According to r²SCAN, DyOF [R-3m] has a mean atomic volume of 13.1 Å^3/atom.